* amorphous Si$_{2}$N$_{2}$O with surface densities of 1.7 NH$_{2}$, 3.4 OH and 3.4 NH per nm², surface Si atom (bonded to 2 O and N, and to O of the adsorbate; 1.7 Å below the adsorbate-free surface's top heavy atom) beside reacted O3 (split into O2 (on Si) and H2NO (with NH2 from the slab, with no bond to the surface)), coverage 0.85 per nm²: r2SCAN+rVV10 (remark: one small patch, and a learned potential made the glass; the surface is metastable, as it has a lower form; other products may be lower) distance from Si to its nearest bonded O neighbour 1.62 Å, longest Si-O bond distance 1.63 Å, bonded Si–N distance 1.71 Å, r(Si_surf–O_ads) 1.68 Å